Computed values

Compound	Symmetry	Case	Functional	Remark	Result
CdHg3Mg2O6	R3, No. 146	(0001) in-plane biaxial strain of -1%	CHGNet 0.3.0 (machine-learned potential)	-	volume 15.9 Å³/atom
BaLaMg4	F-43m, No. 216	-	PET-MAD-S 1.6 (machine-learned potential)	-	volume 31.1 Å³/atom
AsPN2Cl4	Cm	+4.5% uniaxial strain along [010]	PBE+D3(BJ)	-	longest distance from As to its first shell of neighbours 1.753 Å; mean transverse strain 0.001 %
FeRu2Si	Fm-3m, No. 225	-	r²SCAN	-	volume 12.7 Å³/atom
TiMoN	I-4m2	-	DFT-LDA	-	density of states within about 0.2 eV of the Fermi level 0.503 states/eV per atom
I6TiV	P-31m, No. 162	[0001] axis strained uniaxially by +0.5%	PBE+D3(BJ)	-	net magnetic moment 0.33 μB/atom
CdO2Sn	P4mm, No. 99	at p = 2 GPa	HSE	-	calculated smallest direct gap 1.669 eV
Ga3PSb2	C222, No. 21	-	GGA-PBEsol	doubtful: it includes the strain energy of another functional's geometry	energy relative to the I-4m2 order -6.932 meV/atom
As3GaN4	P3m1	-	DFT-LDA	doubtful: it includes the strain energy of another functional's geometry	formation energy 0.18 eV/atom
As2Ga3P	P3m1, No. 156	P3m1 ordering, 17% unlike pairs	HSE06@PBE	-	calculated band gap 1.35 eV
β-N4Sn3	-	-	r²SCAN	doubtful: it includes the strain energy of another functional's geometry	formation energy 0.21 eV/atom
Al2O5Si	C2/c, No. 15	-	SCAN	doubtful: it includes the strain energy of another functional's geometry	energy relative to the P-1 structure 80.70 meV/atom